Ho₆FeBi₂ [P6̄2m] | r2SCAN+rVV10 | unscreened plasma energy of the conduction electrons 1.89 eV | minimum Drude plasma frequency over polarization directions 1.77 eV | lowest plasmon frequency 14.07 eV | solar absorptance αs (opaque) 51 % | luminous transmittance of a 10 nm thick film 34 % | spectral width of the hyperbolic regime 0.00 eV
Mg₃Ir₄Al [P4/mmm] | r²SCAN | PDOS(EF) of iridium 5d orbitals per eV per atom of Ir 0.63 | PDOS(EF) of aluminum 3p orbitals per eV per atom of Al 0.19
Tl₂Mn₂CrS₆ [C2/m] | r²SCAN | zz component of the Tl electric-field-gradient tensor in its principal axis system -12.5 ×10²¹ V/m² | EFG asymmetry parameter η at the Tl site 0.14 | zz component of the Mn electric-field-gradient tensor in its principal axis system 0.60 ×10²¹ V/m² | EFG asymmetry parameter η at the Mn site 0.45 | magnitude of the Mn quadrupole coupling constant 4.75 MHz | highest zero-field quadrupole resonance frequency of the Mn nuclei 1.38 MHz
Rb2LiBS3 [C2] | r2SCAN with spin–orbit coupling | spin-orbit-induced spin splitting in the valence band 1 meV | spin-orbit-induced spin splitting in the conduction band 3 meV